Simulation summary

Within HSE06 hybrid DFT, tetragonal Rb2TlTaSe4 in I-42m is found to have a calculated min. direct gap of 3.08 eV, a calculated band gap in the presence of spin-orbit coupling of 2.89 eV and a calculated direct gap Eg,dir with spin-orbit coupling included of 3.00 eV.
Within r2SCAN+rVV10, tetragonal Ag2MgSbS4 in I-4 is found to have a total ms (with SOC) of 0.83 μB per formula unit.
Within r2SCAN meta-GGA, Ba2Zn4Ga3Sn in P-4m2 is found to have an E_form of -0.4 eV/atom.
Within r2SCAN shifted to the HSE06 gap, tetragonal CdCrPa2O8 in I-4 is found to have a refractive index n (λ → ∞) of 2.24, a high-frequency relative permittivity of 5.02, a refractive index at 589 nm of 2.32, a zero-frequency electronic birefringence Δn(0) of 0.009, an optical anisotropy Δn (589 nm) of 0.006 and an Abbe's number of 21.
Within r2SCAN+U, triclinic K2U3WO12 in P-1 is found to have an energy above hull (E_hull) of 77 meV/atom and a ρ of 5.77 g/cc.
orthorhombic RbAuS in Cmcm was studied in r2SCAN+rVV10, where its main component Vzz of the EFG tensor at Rb equals -5.92 ×10²¹ V/m², its quadrupole asymmetry parameter for rubidium equals 0.88, its magnitude of the Rb quadrupole coupling constant equals 19.1 MHz, its highest ν_NQR(Rb) equals 10.7 MHz, its main component Vzz of the EFG tensor at S equals -12.1 ×10²¹ V/m² and its quadrupole asymmetry parameter for sulfur equals 0.17.
low-temperature Co3Sn2 was studied in r2SCAN meta-GGA, where its nearest-neighbour spacing d(Co–Co) equals 2.46 Å and its distance between the nearest cobalt and tin atoms equals 2.56 Å.
tetragonal TaNb14Sn in P4/mmm was studied in r2SCAN meta-GGA, where its abs. cross section per particle volume (small sphere in water, 400–700 nm) equals 13 μm²/μm³ and its abs. cross section per particle volume (small sphere in water, 700–1350 nm) equals 3.5 μm²/μm³.
Within r2SCAN meta-GGA, orthorhombic WCoRuIr in Pmmm is found to have a DOS at EF with SOC of 0.49 per eV per atom and a cohesive energy per atom with spin-orbit coupling (SOC) of 6.27 eV/atom.
trigonal MgZrTeO6 in P-31c was studied in r2SCAN meta-GGA, where its average volume per atom equals 12 Å3/atom.
tetragonal V2FeB2 in P4/mbm was studied in r2SCAN meta-GGA, where its E_form equals -0.7 eV/atom.
Within r2SCAN meta-GGA, hexagonal ZrSi2 in P6_222 is found to have an ε2 at 0.5 eV excluding the intraband (Drude) term of 44, an ε2 at 0.75 eV excluding the intraband (Drude) term of 29, an ε2 at 1 eV excluding the intraband (Drude) term of 24, an ε2 at 1.25 eV excluding the intraband (Drude) term of 21, an ε2 at 1.5 eV excluding the intraband (Drude) term of 22 and an ε2 at 2 eV excluding the intraband (Drude) term of 22.
Within r2SCAN meta-GGA, monoclinic Sc2ON in C2/c is found to have a calculated bandgap of 0.0 eV.
Within r2SCAN+rVV10, orthorhombic FeNbMo2Se8 in Pmm2 is found to have an average Bader volume per Fe atom of 10.8 Å^3, an average Bader volume per Nb atom of 13.1 Å^3, an average Bader volume per Mo atom of 13.9 Å^3 and an average Bader volume per Se atom of 24.6 Å^3.
YRhPt4 in Cmmm was studied in r2SCAN meta-GGA, where its average Bader volume per Y atom equals 14.9 Å^3, its average Bader volume per Pt atom equals 18.7 Å^3 and its average Bader volume per Rh atom equals 16.5 Å^3.
Within r2SCAN meta-GGA, Au7Al5 in C2/m is found to have an incompressibility of 100 GPa.
Within r2SCAN+rVV10, monoclinic C7H6AuCl3N2 in Cc is found to have an electron effective mass along a direction 9° from [001] of 1.9 m_0, a b-axis electron effective mass of 4.5 m_0 and an electron effective mass m* along a direction tilted 9° from the reciprocal axis a* of 7.8 m_0.
Within r2SCAN+rVV10, monoclinic C4H6BCrF5N2 in C2/c is found to have a ρ of 1.96 g/cc.
Within r2SCAN meta-GGA, rhombohedral Cs2NaIrF6 in R-3m is found to have an energy above hull (E_hull) of 0.0 meV/atom, an energy of cohesion of 4.02 eV/atom, a ρ of 5.66 g/cc and a formation enthalpy with spin-orbit coupling of -2.552 eV/atom.
tetragonal MgRh2Al2 in P4/mbm was studied in r2SCAN meta-GGA, where its DOS(EF) equals 0.28 per eV per atom.
monoclinic CoCr3(PO4)4 in Pm was studied in r2SCAN+U shifted to the HSE06 gap, where its refractive index n (λ → ∞) equals 1.91, its high-frequency relative permittivity equals 3.66, its refractive index at 589 nm equals 2.04, its zero-frequency electronic birefringence Δn(0) equals 0.151, its optical anisotropy Δn (589 nm) equals 0.231 and its energy at which direct absorption first reaches 1 per micrometre equals 2.35 eV.
Rb3Cd2NiF9 in P-3m1 was studied in r2SCAN+U, where its average Bader volume per Rb atom equals 23.9 Å^3, its average Bader volume per Cd atom equals 13.6 Å^3, its average Bader volume per Ni atom equals 8.7 Å^3 and its average Bader volume per F atom equals 14.4 Å^3.
Within r2SCAN meta-GGA, monoclinic BaHfGe2O7 in C2 is found to have an E_form of -2.6 eV/atom.
monoclinic Rb2KUBr8 in P2/m was studied in r2SCAN+U, where its effective mass of holes at 2° to the c-axis equals 1.8 m_0 and its m* of holes at 2° from the normal to (100) equals 28 m_0.